Sr$_{2}$NbO$_{4}$ (space group I4/mmm, No. 139) by r²SCAN+rVV10 → energy above the convex hull of competing phases 22 meV atom⁻¹, DOS at E$_{F}$ 0.23 per eV per atom
CsPbIBr$_{2}$ (cesium lead iodide dibromide) (space group Imma, No. 74) by DFT (r2SCAN) → smallest direct gap of the r2SCAN band structure underlying the model 2.22 eV